## wurtzite Al0.83Sc0.17N with Y on 12.5% of the cation sites, stress-free, one quasi-random Al34Sc8Y6N48 cell, single domain
r2SCAN+rVV10 results
clamped-ion e33: -0.50 C/m2
ionic contribution to the piezoelectric coefficient e33: 2.77 C/m2
elastic stiffness coefficient C33, clamped-ion contribution: 371 GPa

## polar orthorhombic (Pca21) Hf0.5Zr0.5O2 with Ca on 6.25% of the cation sites and compensating vacancies on 3.12% of the O sites, (001) film at -2% biaxial strain, one quasi-random Hf15Zr15Ca2O62 cell, single domain, axis 1 the long one and 3 along the polarization as counted from fluorite
r2SCAN+rVV10 results
clamped-ion e33: 0.58 C/m2
ionic contribution to the piezoelectric coefficient e33: -1.27 C/m2
elastic stiffness coefficient C33, clamped-ion contribution: 441 GPa

## wurtzite Al0.67Sc0.33N with Y on 16.7% of the cation sites, stress-free, one quasi-random Al24Sc16Y8N48 cell, single domain
r2SCAN+rVV10 results
clamped-ion e33: -0.46 C/m2
ionic contribution to the piezoelectric coefficient e33: 3.40 C/m2
elastic stiffness coefficient C33, clamped-ion contribution: 323 GPa

## vacancy-compensated Ca-doped Pca2₁ ZrO2, Ca on 9.38% of cation sites and vacancies on 4.69% of O sites, zero external stress, one Zr29Ca3O61 SQS supercell, one domain, index 1 for the long axis and 3 for the polar axis, pointing along P relative to fluorite
r2SCAN+rVV10 results
remark: the polar phase is strongly distorted; functionals disagree widely
clamped-ion e33: 0.44 C/m2
ionic contribution to the piezoelectric coefficient e33: -1.24 C/m2